Computed values

When a sheet of GeSn2S3Se3 is calculated with DFT-PBE, the mean electron mass is 0.33 electron masses.
When Cs2RuCl6 (Fm-3m) is calculated with PET-OMat-S (machine-learned potential), the volume is 32.6 Å³ per atom.
We ran PET-OMAD-S (machine-learned potential) on hexagonal ZnTe (P6_3mc) and found that its bulk modulus is 48 GPa. When ZnTe (zincblende, F-43m) is measured, the bulk modulus is 52.8 GPa (low-temperature limit).
When AlSi2S6 (C222) is calculated with DFT-PBEsol, the energy of formation is -0.40 eV per atom.
When Sr2ZrNbO6 (C2/m) is calculated with DFT-PBE, the volume is 13.7 Å³ per atom.
We ran DFT-PBE on In5P4As (I-4m2) (biaxially strained by +1.5% in the (001) plane) and found that its strain normal to the (001) plane is -1.593 %.
We ran DFT-PBE on DyFe5GaAl6 (Imm2) and found that its energy of formation is -0.39 eV per atom.
When Pt4In5Ga3 (P-43m) is calculated with MACE-MPA-0 (machine-learned potential), the lowest optical phonon at the zone centre (negative if imaginary) is 49.96 cm⁻¹.